## Sc₆Mg₂N (Fm-3m), (1 1 1) surface plane, 5.2 Å slab
DFT-PBEsol results
E_surf: 1.3 J m⁻²

## Sn₃ZnZr₅ (P6₃/mcm), Au at the Zn position (AuZn), substituted fraction x = 1/4
DFT-r2SCAN results
density of states within about 0.4 eV of the Fermi energy: 0.693 states/eV per atom

## Pb₂SnSi₃C₄Ge₂ (P1)
DFT-r2SCAN results
crystal density: 6.476 g/cm^3
average nearest-neighbor distance: 2.061 Å
unit-cell parameter a: 6.035 Å
length of lattice vector b: 6.067 Å
lattice parameter c: 6.590 Å
mean bond length at the Sn site for 4-fold coordination: 2.403 Å

## GaFe₂Si (P4/mmm), neutral N interstitial defect (Nᵢ), 32-atom simulation cell
DFT-r2SCAN results
density of states within about 0.4 eV of the Fermi energy: 0.561 states/eV per atom
DOS spin polarization near E_F: 0.40 %
largest local magnetic moment (spin contribution): 0.209 Bohr magnetons

## CuPd₃ (P6₃/mmc)
MACE-MPA-0 (machine-learned potential) results
minimum optical phonon frequency ω_min at the Γ point (imaginary modes negative): 55.63 1/cm

## Al₄InPSb₄ (I-4), (1 0 0) surface plane, 4.8 Å slab
HSE12 results
remark: doubtful
E_vac − E_CBM: 5.0 eV

## orthorhombic cadmium diphosphide, Fe at the Cd position (FeCd), substituted fraction x = 1/8
PBEsol+DMFT results
largest screened d-shell local moment in the paramagnetic phase: 3.802 Bohr magnetons
maximum instantaneous local moment of a d shell: 3.846 Bohr magnetons

## tetradymite-type Bi₂Te₂Se (R-3m), Zr at the Bi position (ZrBi), substituted fraction x = 1/14
HSE06+D3(BJ) results
remark: doubtful: it includes the strain energy of another functional's geometry
substitution energy: -1.8 eV